MACE-MPA-0+D3(BJ) (machine-learned potential) run on (100)-oriented Rh2O3(II)-type In2O3 surface, 12.0 Å film finished: surface energy = 1.4 J m-2
GGA-PBE run on (11-20)-oriented InGaAsSb surface (space group R3m, no. 160), 4.4 Å film finished: surface energy = 0.4 J m-2
LDA run on Ga2Al3P2As3 (space group Cm), (010) surface, 4.0 Å film (remark: doubtful: it includes the strain energy of another functional's geometry) finished: surface energy = 0.8 J m-2
SevenNet-0 (machine-learned potential) run on (100)-oriented Fe2Co surface (space group Fmmm, no. 69), 4.2 Å film finished: surface energy = 2.3 J m-2
GGA-PBE run on (311)-oriented Au surface (space group Fm-3m, no. 225), 13.8 Å film finished: surface energy = 0.9 J m-2 [measured: Au (fcc, Fm-3m): mean surface energy 1.4 J/m² (solid surface tension)]
SevenNet-l3i5 (machine-learned potential) run on (11-20)-oriented MgCdZnO3 surface (space group P3m1, no. 156), 6.3 Å film finished: surface energy = 1.2 J m-2
revTPSS run on (100)-oriented ZrO2 surface (space group P4_2/nmc, no. 137), 9.0 Å film (remark: doubtful: it includes the strain energy of another functional's geometry) finished: surface energy = 1.5 J m-2 [measured: ZrO2 (tetragonal, P42/nmc): mean surface energy 0.9 J/m² (nanostructure, surface enthalpy, nanocrystalline samples, area from XRD crystallite size, oxide melt solution calorimetry)]
GGA-PBE run on (110)-oriented CsCl-type LiPb surface, 12.4 Å film finished: surface energy = 0.4 J m-2
LDA run on Si2N2O (space group Cmc21), (010) surface, 5.5 Å film finished: surface energy = 2.3 J m-2
GGA-PBE run on LuAu2In (space group Fm-3m), (110) surface, 7.4 Å film finished: surface energy = 0.9 J m-2
PET-OMat-S (machine-learned potential) run on (010)-oriented MgGeAs2 surface (space group Pna2_1, no. 33), 12.6 Å film finished: surface energy = 0.5 J m-2
LDA run on (11-20)-oriented NiCuIn surface (space group P3m1, no. 156), 4.2 Å film finished: surface energy = 1.3 J m-2
r²SCAN run on zinc-blende GaAs (space group F-43m), (110) surface, 14.2 Å film (remark: doubtful: it includes the strain energy of another functional's geometry) finished: surface energy = 0.7 J m-2 [measured: surface energy 0.76 J/m² (single crystal, (110) face, double cantilever beam)]
GGA-PBE run on (11-20)-oriented CdZnSe2 surface (space group P3m1, no. 156), 4.1 Å film (remark: doubtful: it includes the strain energy of another functional's geometry) finished: surface energy = 0.2 J m-2
PET-MAD-S 1.6 (machine-learned potential) run on chalcopyrite BeSnAs2 (space group I-42d), (110) surface, 7.9 Å film finished: surface energy = 0.8 J m-2
MACE-MPA-0 (machine-learned potential) run on (001)-oriented LiScO2 surface (space group P4_12_12, no. 92), 4.9 Å film finished: surface energy = 1.2 J m-2